the HI/Ir(111) adsorption system was studied in rev-vdW-DF2 (remark: some starts fell apart, so it may be short-lived), where its shortest I–Ir bond length between adsorbate and surface equals 2.67 Å and its internal I-H bond length of the adsorbate equals 1.66 Å.